gas-phase dissociative electron attachment e⁻ + Hf(allyl)(NMe2)3 → Hf(allyl)(NMe2)2⁻ + NMe2
functional: r2SCAN-D4//ωB97X-D3(BJ)
remark: not checked against measurements
thermochemical threshold E_th(0 K): 3.00 eV

the gas-phase dissociative ionization e⁻ + CrO2H(NMe2) → Cr(O)H(NMe2)⁺ + O + 2 e⁻
functional: B2GP-PLYP-D3(BJ)//ωB97X-D3(BJ)
remark: not checked against measurements; the double hybrid and the other functionals disagree
thermochemical threshold E_th(0 K): 15.65 eV

gas-phase ion-pair formation e⁻ + InMe2(NMe2) → InMe2⁻ + NMe2⁺ (rearranged) + e⁻
functional: r2SCAN-D4//ωB97X-D3(BJ)
remark: not checked against measurements
thermochemical threshold E_th(0 K): 7.25 eV

the gas-phase dissociative ionization e⁻ + MnCp(CO)(NH3) → Mn(CO)(NH3)⁺ + Cp + 2 e⁻
functional: ωB97M-V//ωB97X-D3(BJ)
remark: not checked against measurements; a ground state's spin is unsure
thermochemical threshold E_th(0 K): 8.65 eV

the gas-phase ion-pair formation e⁻ + CoCp(CO)(thf) → Co(CO)(thf)⁺ + Cp⁻ + e⁻, thf: tetrahydrofuran
functional: ωB97M-V//ωB97X-D3(BJ)
remark: not checked against measurements; the double hybrid and the other functionals disagree; a ground state's spin is unsure
thermochemical threshold E_th(0 K): 6.76 eV

gas-phase dissociative ionization e⁻ + AlMe2(iPr-amd) → AlMe(iPr-amd) + CH3⁺ + 2 e⁻, iPr-amd: N,N'-diisopropylacetamidinato
functional: PBE0-D3(BJ)//ωB97X-D3(BJ)
remark: not checked against measurements
thermochemical threshold E_th(0 K): 13.52 eV

gas-phase dissociative electron attachment e⁻ + Hf(vinyl)(NMe2)3 → Hf(vinyl)(NMe2)2⁻ + NMe2
functional: ωB97M-V//ωB97X-D3(BJ)
remark: not checked against measurements
thermochemical threshold E_th(0 K): 4.12 eV

the gas-phase dissociative electron attachment e⁻ + ScEt2(NH2) → ScEt(NH2)⁻ + C2H5
functional: CCSD(T)//ωB97X-D3(BJ)
remark: not checked against measurements
thermochemical threshold E_th(0 K): 2.06 eV

the gas-phase ion-pair formation e⁻ + AlCl(NMe2) → AlCl⁻ + NMe2⁺ (rearranged) + e⁻
functional: r2SCAN-D4//ωB97X-D3(BJ)
remark: not checked against measurements
thermochemical threshold E_th(0 K): 7.69 eV

gas-phase dissociative electron attachment e⁻ + CrO2(OH)(OiPr) → CrO(OH)(OiPr) + O⁻
functional: B2GP-PLYP-D3(BJ)//ωB97X-D3(BJ)
remark: not checked against measurements; the double hybrid and the other functionals disagree; spin-contaminated
thermochemical threshold E_th(0 K): 4.81 eV

gas-phase dissociative electron attachment e⁻ + B(iPr)3 → B(iPr)2 + iPr⁻
functional: r2SCAN-D4//ωB97X-D3(BJ)
remark: not checked against measurements
thermochemical threshold E_th(0 K): 4.10 eV

gas-phase dissociative ionization e⁻ + MnCp(CO)2(PF3) → Mn(CO)2(PF3) + Cp⁺ + 2 e⁻
functional: r2SCAN-D4//ωB97X-D3(BJ)
remark: not checked against measurements; the double hybrid and the other functionals disagree
thermochemical threshold E_th(0 K): 13.09 eV

gas-phase dissociative ionization e⁻ + Ru(vtms)(CO)3 → Ru(CO)3⁺ + SiMe3(vinyl) + 2 e⁻, vtms: vinyltrimethylsilane
functional: r2SCAN-D4//ωB97X-D3(BJ)
remark: not checked against measurements
thermochemical threshold E_th(0 K): 9.46 eV

gas-phase dissociative ionization e⁻ + SiCl3(OtBu) → SiCl3⁺ + OtBu + 2 e⁻
functional: CCSD(T)//ωB97X-D3(BJ)
remark: not checked against measurements
thermochemical threshold E_th(0 K): 13.04 eV

gas-phase e⁻ + GeF(hmds) → [GeF]⁺ + hmds + 2 e⁻ (dissociative electron-impact ionization), hmds: bis(trimethylsilyl)amido
functional: PBE0-D3(BJ)//ωB97X-D3(BJ)
remark: not checked against measurements
thermochemical threshold E_th(0 K): 11.51 eV

electron-impact ion-pair formation from gas-phase PtF5 giving PtF4⁺ and F⁻
functional: CCSD(T)//ωB97X-D3(BJ)
remark: not checked against measurements
thermochemical threshold E_th(0 K): 10.67 eV

the gas-phase dissociative electron attachment e⁻ + LaH(OEt)2 → LaH(OEt)⁻ + OEt
functional: B2GP-PLYP-D3(BJ)//ωB97X-D3(BJ)
remark: not checked against measurements; a structure keeps a stray imaginary mode
thermochemical threshold E_th(0 K): 4.12 eV

gas-phase dissociative ionization e⁻ + CrO2H(NMe2) → CrO2(NMe2) + H⁺ + 2 e⁻
functional: B2GP-PLYP-D3(BJ)//ωB97X-D3(BJ)
remark: not checked against measurements; the double hybrid and the other functionals disagree; spin-contaminated
thermochemical threshold E_th(0 K): 17.64 eV

gas-phase dissociative ionization e⁻ + VCl3(NEt2) → VCl2(NEt2)⁺ + Cl + 2 e⁻
functional: ωB97M-V//ωB97X-D3(BJ)
remark: not checked against measurements
thermochemical threshold E_th(0 K): 11.15 eV

gas-phase dissociative ionization e⁻ + NbCl4(OiPr) → NbCl4⁺ + OiPr + 2 e⁻
functional: PBE0-D3(BJ)//ωB97X-D3(BJ)
remark: not checked against measurements
thermochemical threshold E_th(0 K): 11.05 eV

gas-phase dissociative ionization e⁻ + Zr(OMe)4(OMe2) → Zr(OMe)4 + Me2O⁺ + 2 e⁻
functional: PBE0-D3(BJ)//ωB97X-D3(BJ)
remark: not checked against measurements
thermochemical threshold E_th(0 K): 9.96 eV

gas-phase dissociative ionization e⁻ + YH(NMe2)2 → Y(NMe2)2⁺ + H + 2 e⁻
functional: r2SCAN-D4//ωB97X-D3(BJ)
remark: not checked against measurements
thermochemical threshold E_th(0 K): 8.08 eV

gas-phase dissociative ionization e⁻ + La(NH2)(NEtMe)2 → La(NH2)(NEtMe)⁺ + NEtMe + 2 e⁻
functional: PBE0-D3(BJ)//ωB97X-D3(BJ)
remark: not checked against measurements
thermochemical threshold E_th(0 K): 7.95 eV

gas-phase dissociative ionization e⁻ + AsMe2(NHtBu) → AsMe(NHtBu)⁺ + CH3 + 2 e⁻
functional: B2GP-PLYP-D3(BJ)//ωB97X-D3(BJ)
remark: not checked against measurements
thermochemical threshold E_th(0 K): 8.77 eV

gas-phase electron-impact dissociative ionization TiCl3(NSi2H6) + e⁻ → NSi2H6⁺ (rearranged) + TiCl3 + 2e⁻
functional: CCSD(T)//ωB97X-D3(BJ)
remark: not checked against measurements; some of this molecule's thresholds have a large triples correction
thermochemical threshold E_th(0 K): 9.82 eV

gas-phase ion-pair formation e⁻ + SiH(NMe2)2 → SiH(NMe2)⁻ + NMe2⁺ (rearranged) + e⁻
functional: ωB97M-V//ωB97X-D3(BJ)
remark: not checked against measurements
thermochemical threshold E_th(0 K): 7.84 eV

the gas-phase dissociative ionization e⁻ + GaMe3(thf) → GaMe2(thf)⁺ + CH3 + 2 e⁻, thf: tetrahydrofuran
functional: B2GP-PLYP-D3(BJ)//ωB97X-D3(BJ)
remark: not checked against measurements
thermochemical threshold E_th(0 K): 7.88 eV

gas-phase dissociative ionization e⁻ + Mg(NMe2)2 → Mg(NMe2) + NMe2⁺ (rearranged) + 2 e⁻
functional: B2GP-PLYP-D3(BJ)//ωB97X-D3(BJ)
remark: not checked against measurements
thermochemical threshold E_th(0 K): 8.57 eV

the gas-phase dissociative ionization e⁻ + Ti(SiMe3)(OMe)3 → Ti(SiMe3)(OMe)2⁺ (rearranged) + OCH3 + 2 e⁻
functional: r2SCAN-D4//ωB97X-D3(BJ)
remark: not checked against measurements
thermochemical threshold E_th(0 K): 10.15 eV

EI fragmentation Cr(C6H6)(CO)3 + e⁻ → [C6H6]⁺ + Cr(CO)3 + 2e⁻ (gas phase)
functional: ωB97M-V//ωB97X-D3(BJ)
remark: not checked against measurements; the double hybrid and the other functionals disagree; a ground state's spin is unsure
thermochemical threshold E_th(0 K): 11.76 eV

the gas-phase dissociative electron attachment e⁻ + Mg(NEtMe)2 → Mg(NEtMe)⁻ + NEtMe
functional: PBE0-D3(BJ)//ωB97X-D3(BJ)
remark: not checked against measurements
thermochemical threshold E_th(0 K): 1.71 eV

gas-phase dissociative ionization e⁻ + AsH(OiPr)2 → As(OiPr)2⁺ + H + 2 e⁻
functional: r2SCAN-D4//ωB97X-D3(BJ)
remark: not checked against measurements
thermochemical threshold E_th(0 K): 9.36 eV